DFT results

When beta-BMo (ε_biax = +2.4% in the (100) plane) is calculated with MACE-MPA-0 (machine-learned potential), the minimum optical phonon frequency ω_min at the Γ point (imaginary modes negative) is 154.0 cm^-1. When hexagonal FeInO3 (#194) (under an applied pressure of 6 GPa) is calculated with DFT-PBEsol (remark: not the ground state; doubtful), the minimum optical phonon frequency ω_min at the Γ point (imaginary modes negative) is 82.61 cm^-1.